First-principles data

Compound; Space group; System; Method; Remark; Result
AuSbS2; P-1; Cd substituting for Sb, 1 in 8; DFT-HSE06; doubtful: it includes the strain energy of another functional's geometry; energy of substitution 0.8 eV
Zr3TaSi2; Fmm2; -; DFT-PBEsol; without LO-TO splitting; maximum zone-center phonon frequency (no LO-TO splitting) 370 cm⁻¹
CaAg6Ga4; P-6m2; Zn substitutional on Ga (10-fold site), 25% Zn; DFT-PBEsol; -; electronic density of states near the Fermi level (within about 0.4 eV) 0.356 states/eV per atom
La2PtPdP2; P-6m2; neutral H interstitial, 24-atom cell; SG4; -; electronic density of states near the Fermi level (within about 0.4 eV) 0.326 states/eV per atom
IrCo6Ni5; Cmmm; Cu substitutional on Co (next to 4 Co, 2 Ir and 6 Ni), 1 in 18; r2SCAN+rVV10; -; "electronic density of states near the Fermi level (within about 0.4 eV) 0.859 states/eV per atom; spin polarization near EF -63.33 %; net spin magnetic moment per cell 45.75 μB; largest on-site spin moment 2.039 μB"
ordered W0.2Mo0.8S2; Cm; atomically thin sheet, 1 layer; rVV10; -; energy of cleavage 0.5 J/m²
Hf2CrB6; P6/mmm; -; DFT-PBEsol; -; B0 254 GPa
SnGeSe4; P1; -; DFT-PBEsol; -; "ρ_calc 4.462 g/cm^3; mean distance to the closest neighbouring atom 2.424 Å; cell length a 7.200 Å; unit-cell parameter b 7.334 Å; unit cell dimension c 12.44 Å; average distance between Ge and its 4 nearest neighbours 2.381 Å"